Simulation summary

crystal & system & theory & remark & result \\
\hline
OH-covered a-SiO$_{2}$ with 4.1 OH nm⁻² & reaction O-H* + (O)2SiCl2* → (O)3SiCl* + HCl (later ligand exchange; following O-H* + SiCl4 → O-SiCl3* + HCl and then O-H* + O-SiCl3* → (O)2SiCl2* + HCl; the grafted Si is bonded to two O of the surface), 1.45 nm² simulation cell & rev-vdW-DF2//r²SCAN+rVV10 & r2SCAN+rVV10 missed its lab check on barriers; a higher saddle may lie on the way; may be largely strain; one patch of a glass that a learned potential made & activation barrier 1.89 eV; reverse barrier (from the adsorbed products) 1.14 eV \\
Si(100)-(2×1), with one H on each dimer atom & etch step H2O2(g) → H2O (near the surface, with no covalent bond to it) + O (on its neighbour Si), with the surface's Si-Si parted (the first reaction of H2O2 near the C-Si dimer bond of (*Si)2(*SiH)CH; C in place of the reacting Si atom), 1.18 nm² cell & RPBE//r²SCAN+rVV10 & r2SCAN+rVV10 missed its lab check on barriers; another bond may react more easily & activation barrier (from the adsorbed state) 0.60 eV; transition-state energy (relative to the separated reactants) 0.68 eV; reverse barrier 2.09 eV; overall barrier (largest rise from any state to a later one) 0.68 eV \\
amorphous TiO$_{2}$ film surface with an areal OH density of 4.1/nm² & reaction aniline → aniline* (which only swaps a proton with the surface), 1.46 nm² periodic slab model & rev-vdW-DF2//r²SCAN+rVV10 & r2SCAN+rVV10 missed its lab check on barriers; one patch of a glass that a learned potential made; the saddle may be that of another motion; the step only swaps a proton, and leaves the molecule whole & activation barrier (from the adsorbed state) 1.12 eV; transition-state energy (relative to the separated reactants) 0.00 eV \\
(001)-(2×1) surface of Si with a Ge surface layer one atom thick, clean away from the reaction site & reaction BH* → B* + H* (decomposition of an adsorbed fragment; the group's H moves to a surface Ge atom that is two bonds from its site) bridging the two atoms of one dimer (Ge and Ge), 2.36 nm² simulation cell & RPBE//r²SCAN+rVV10 & r2SCAN+rVV10 missed its lab check on barriers & activation barrier 1.56 eV \\
ZnF$_{2}$(110) & ligand transfer F* + SiCl4 → Cl* + SiFCl3, which hands Cl to a top Zn atom (originally bonded to 5 F), in-plane supercell area: 1.65 nm2 & r²SCAN+rVV10 & this method missed its lab check on barriers & activation barrier (from the adsorbed state) 0.66 eV; transition-state energy (relative to the separated reactants) -0.17 eV; reverse barrier (from the adsorbed products) 0.90 eV; overall barrier (largest rise from any state to a later one, desorption included) 0.66 eV \\
amorphous Si$_{3}$N$_{4}$ surface terminated with 4.3 NH$_{2}$ and 4.3 NH per nm² & etch step (*N)2(*NH)Si(NH2) + H2O(g) → (*N)(*NH)Si(NH2)(OH) + *NH (H2O breaking the Si-N back bond (to *N)), surface Si with pre-reaction bonds to N of 1.71, 1.71, 1.81 and 1.85 Å, of which the 1.85 Å one breaks, lateral cell area 1.16 nm² & rev-vdW-DF2//r²SCAN+rVV10 & r2SCAN+rVV10 missed its lab check on barriers; a higher saddle may lie on the way; its edge-sharing tetrahedra may be unusually reactive; one patch of a glass that a learned potential made; one site of one small amorphous model; the surface is metastable, as it has a lower form & activation barrier (from the adsorbed state) 1.42 eV; transition-state energy (relative to the separated reactants) 0.76 eV; reverse barrier 2.47 eV \\
non-crystalline SiCN hydrogenated to 39 at.% H (cell formula Si$_{36}$N$_{22}$C$_{28}$H$_{54}$) & reaction Si-N + HBr → Si-Br + H-N of one molecule with one Si-N bond, at the bond giving the lowest saddle point located & rev-vdW-DF2 on r²SCAN+rVV10 geometries & barely checked against measurements; the glass is a bond-switching model; probably about 0.2 eV too low, to judge by coupled cluster on molecules & activation barrier (from the molecule's lowest state beside the bond) 0.30 eV \\
mixed-dimer (2×4) reconstruction of clean InP(001) & reaction Sb(CH3)3(g) → Sb(CH3)2* + CH3* (dissociative adsorption; Sb(CH3)2 goes to the In atom and CH3 to the P atom) at the two atoms of one dimer (bare In and bare P), 2.77 nm² simulation cell & RPBE//r²SCAN+rVV10 & r2SCAN+rVV10 missed its lab check on barriers & activation barrier (from the adsorbed state) 2.34 eV; transition-state energy (relative to the separated reactants) 2.10 eV; reverse barrier 2.66 eV \\
F-covered Nb(110) (0.8 F atoms per nm² on the terrace) & etch step *NbOF2 + *F → NbOF3(g) (the Nb is an adatom, and takes F from the terrace), in-plane supercell area: 1.23 nm2 & rev-vdW-DF2//r²SCAN+rVV10 & not checked against measurements; its electronic state is in doubt; the saddle may be that of another motion & activation barrier 0.50 eV; reverse barrier (from the adsorbed products) 0.03 eV; overall barrier (largest rise from any state to a later one, desorption included) 3.21 eV \\
OH-terminated α-Al$_{2}$O$_{3}$(0001) with a bridging-OH coverage of 15.3 per nm² & reaction O-H* + O-SiCl3* → (O)2SiCl2* + HCl (later ligand exchange; following O-H* + SiCl4 → O-SiCl3* + HCl; the grafted Si is bonded to one O of the surface), 1.37 nm² simulation cell & rev-vdW-DF2//r²SCAN+rVV10 & r2SCAN+rVV10 missed its lab check on barriers & activation barrier 0.58 eV; reverse barrier (from the adsorbed products) 0.28 eV; overall barrier (largest rise from any state to a later one, desorption included) 0.80 eV \\
clean Si(001)-2×1, strained by +1.5% in its plane & reaction P (second layer) + Si (top layer) → P (top layer) + Si (second layer) (direct exchange between the top two layers; the two bonded atoms swap places directly, with no adatom or vacancy to help), 2.44 nm² cell & r²SCAN+rVV10 & not checked against measurements; a bare dimer is flat rather than buckled in some state; a higher saddle may lie on the way; its electronic state is in doubt; on this stretched face a flat dimer may be lower & activation barrier 1.47 eV; reverse barrier 2.22 eV; overall barrier (largest rise from any state to a later one) 1.47 eV \\
pristine TiC(100) & reaction MoO2Cl2 → MoOCl2* + O*, 1.21 nm² periodic slab model & RPBE//r²SCAN+rVV10 & r2SCAN+rVV10 missed its lab check on barriers; a higher saddle may lie on the way & activation barrier (from the adsorbed state) 1.52 eV; transition-state energy (relative to the separated reactants) 0.08 eV \\
pristine TiN(100) & reaction Mo(C6H6)2 → C12H11Mo* + H* (by C-H scission, on the surface's metal atoms) at a full inhibitor layer of bis(dimethylamino)dimethylsilane (bound by SiMe2(NMe2)2 → SiC4H12N* + C2H6N*; 1.1 per nm²), 1.78 nm² periodic slab model & r²SCAN+rVV10 & not checked against measurements; from a constrained structure, not a true saddle; its electronic state is in doubt & activation barrier (from the adsorbed state) 1.95 eV \\
amorphous HfF4 & ligand transfer F* + Hhfac → hfac* + HF, which hands hfac to a top Hf atom (originally bonded to 6 F), 1.39 nm² cell & rev-vdW-DF2//r²SCAN+rVV10 & r2SCAN+rVV10 missed its lab check on barriers; a lower path may exist; one site of one small amorphous model; the saddle may be that of another motion & activation barrier (from the adsorbed state) 1.47 eV; transition-state energy (relative to the separated reactants) 0.35 eV; reverse barrier (from the adsorbed products) 0.02 eV \\
AlN(10$\bar{1}$0) with Al-NH$_{2}$ and N-H surface groups, one on each top Al and N atom & reaction N-H* + ZnEt2 → N-ZnEt* + C2H6 (first ligand exchange), 0.93 nm² simulation cell & rev-vdW-DF2//r²SCAN+rVV10 & r2SCAN+rVV10 missed its lab check on barriers & activation barrier (from the adsorbed state) 0.66 eV; transition-state energy (relative to the separated reactants) 0.17 eV; reverse barrier (from the adsorbed products) 1.65 eV; overall barrier (largest rise from any state to a later one, desorption included) 0.66 eV \\
a-HfO$_{2}$ with an areal fluorine density of 6.7×10¹⁴ cm⁻² & etch step HCl(g) → Cl (on 1 Hf) + H (on 1 O) (HCl splitting its H-Cl bond, starting over Hf and O), in-plane supercell area: 1.19 nm2 & r²SCAN+rVV10 & not checked against measurements; no saddle was found; one patch of a glass that a learned potential made; the barrier from the intact adsorbed state is unknown; the surface is metastable, as it has a lower form & activation barrier (from the start of the path) 0.00 eV \\